Formula  Symmetry  System  lab value  Theory  Result
MgZnSiO4  R3  -  -  r²SCAN  D_calc 3.47 g/cm^3; energy above the convex hull of competing phases 18 meV per atom; energy of cohesion 5.40 eV atom⁻¹
monoclinic Tm26S33  Cm, #8  -  -  r²SCAN  D_calc 6.87 g/cm^3; energy above the convex hull of competing phases 27 meV per atom; DOS(EF) 0.27 per eV per atom
trigonal MoHf2C3  P-3m1, #164  -  -  r²SCAN  D_calc 11.60 g/cm^3; energy of cohesion 7.58 eV atom⁻¹; DOS(EF) 0.212 per eV per atom
cubic SnPdMg  F-43m, #216  -  -  GGA-PBEsol  D_calc 6.71 g/cm^3; DOS(EF) 0.43 per eV per atom
rhombohedral ordered Sn0.5Ge0.5  R-3m, #166  -  -  r²SCAN  D_calc 5.50 g/cm^3; energy above the convex hull of competing phases 26 meV per atom; DOS(EF) 0.01 per eV per atom
tetragonal YCa3O4  I4/mmm, #139  -  -  r²SCAN  D_calc 4.14 g/cm^3; energy above the convex hull of competing phases 73 meV per atom; energy of cohesion 5.86 eV atom⁻¹; DOS(EF) 0.19 per eV per atom
V2Mn5Co2Al3  I-4m2  -  -  r²SCAN  D_calc 6.27 g/cm^3; energy above the convex hull of competing phases 64 meV per atom; energy of cohesion 4.12 eV atom⁻¹; DOS(EF) 0.47 per eV per atom
trigonal MgCa2C3P2  P-3m1, #164  -  -  r²SCAN  D_calc 2.34 g/cm^3; energy above the convex hull of competing phases 50 meV per atom; energy of cohesion 5.17 eV atom⁻¹; DOS(EF) 0.21 per eV per atom
tetragonal Y2PSe  P4/mmm, #123  -  -  r2SCAN+rVV10  D_calc 5.18 g/cm^3; energy above the convex hull of competing phases 40 meV per atom; energy of cohesion 5.76 eV atom⁻¹; DOS(EF) 0.29 per eV per atom
orthorhombic TaCs3Te4  Pnma, #62  no spin  -  r2SCAN+rVV10  D_calc 4.92 g/cm^3; energy of cohesion 3.61 eV atom⁻¹
monoclinic Au8Bi7YO24  Pm, #6  -  -  r²SCAN  D_calc 9.95 g/cm^3; energy above the convex hull of competing phases 4 meV per atom; energy of cohesion 3.81 eV atom⁻¹
triclinic Zr7Mg2O16  P-1, #2  -  -  r²SCAN  D_calc 5.35 g/cm^3; energy above the convex hull of competing phases 75 meV per atom; energy of cohesion 7.08 eV atom⁻¹
monoclinic Na3LiMg4Al2P6O24  Cc, #9  -  -  r²SCAN  D_calc 3.39 g/cm^3; energy of cohesion 5.40 eV atom⁻¹
PbSeO3  P21/m  -  density 7.12 g/cm³ (molybdomenite, calculated from X-ray cell)  r2SCAN+rVV10  D_calc 7.14 g/cm^3; energy above the convex hull of competing phases -63 meV per atom; energy of cohesion 4.03 eV atom⁻¹
tetragonal Be3MgTe4  P-4m2, #115  -  -  r2SCAN+rVV10  D_calc 4.67 g/cm^3; energy above the convex hull of competing phases 43 meV per atom; energy of cohesion 3.48 eV atom⁻¹
tetragonal Al5AuRb2Sb6  P-4m2, #115  -  -  r²SCAN  D_calc 4.56 g/cm^3; energy above the convex hull of competing phases 126 meV per atom; energy of cohesion 3.00 eV atom⁻¹; DOS(EF) 0.15 per eV per atom
tetragonal InZn3Cu3  I4mm, #107  -  -  r²SCAN  D_calc 8.47 g/cm^3; energy above the convex hull of competing phases 83 meV per atom; DOS(EF) 0.18 per eV per atom
monoclinic CdAg2GeTe3Se  Cm, #8  -  -  r2SCAN+rVV10  D_calc 5.95 g/cm^3; energy above the convex hull of competing phases 27 meV per atom; energy of cohesion 2.95 eV atom⁻¹
cubic AlZr3  Pm-3n, #223  -  AlZr3 (Pm-3m): density 5.971 g/cm³ (X-ray density)  GGA-PBEsol  D_calc 6.07 g/cm^3; energy above the convex hull of competing phases 58 meV per atom; DOS(EF) 1.30 per eV per atom
Sc3Cu3Sb4  I-43d  -  -  r²SCAN  D_calc 6.75 g/cm^3; energy of cohesion 4.02 eV atom⁻¹
monoclinic Tl2SiTe4  P2_1/c, #14  -  -  r2SCAN+rVV10  D_calc 6.61 g/cm^3; energy above the convex hull of competing phases -1 meV per atom; energy of cohesion 3.02 eV atom⁻¹
cubic Au12Ba  Fm-3c, #226  -  -  r²SCAN  D_calc 15.26 g/cm^3; energy above the convex hull of competing phases 18 meV per atom; energy of cohesion 3.53 eV atom⁻¹; DOS(EF) 0.32 per eV per atom
orthorhombic BeB2CN4  Pmn2_1, #31  -  -  r²SCAN  D_calc 3.41 g/cm^3; energy of cohesion 6.26 eV atom⁻¹
cubic scandium dodecaboride  -  -  density 2.836 g/cm³ (cubic, X-ray density)  r²SCAN  D_calc 2.86 g/cm^3; energy above the convex hull of competing phases -18 meV per atom; energy of cohesion 6.25 eV atom⁻¹; DOS(EF) 0.08 per eV per atom
orthorhombic Al2BeGeN4  Pmn2_1, #31  -  -  r²SCAN  D_calc 4.04 g/cm^3; energy above the convex hull of competing phases 22 meV per atom; energy of cohesion 5.43 eV atom⁻¹
cubic Sc4HO3  Pm-3m, #221  -  -  r²SCAN  D_calc 4.28 g/cm^3; energy above the convex hull of competing phases 143 meV per atom; energy of cohesion 5.78 eV atom⁻¹; DOS(EF) 0.40 per eV per atom
3R-molybdenum(IV) selenide  -  -  MoSe2 (P63/mmc): cohesive energy 4.55 eV per atom (heats of formation); MoSe2 (hexagonal, P63/mmc): density 6.9 g/cm³ (298 K)  r2SCAN+rVV10  D_calc 6.81 g/cm^3; energy above the convex hull of competing phases -235 meV per atom; energy of cohesion 4.56 eV atom⁻¹
orthorhombic Mn7Ba3O10  Pmmm, #47  -  -  r2SCAN+U  D_calc 5.74 g/cm^3; energy above the convex hull of competing phases 28 meV per atom
LaTh3C2As2  R-3m  -  -  GGA-PBEsol  D_calc 9.23 g/cm^3; energy above the convex hull of competing phases 73 meV per atom; DOS(EF) 0.27 per eV per atom
monoclinic nickel(II) dichromate  P2_1/c, #14  -  -  r2SCAN+U  D_calc 2.81 g/cm^3; energy above the convex hull of competing phases 39 meV per atom
rhombohedral TiAlScMgO6  R3, #146  -  -  r²SCAN  D_calc 3.98 g/cm^3; energy of cohesion 6.46 eV atom⁻¹
tetragonal VNb3O8  P-4m2, #115  -  -  r²SCAN  D_calc 5.19 g/cm^3; energy of cohesion 6.63 eV atom⁻¹; DOS(EF) 0.32 per eV per atom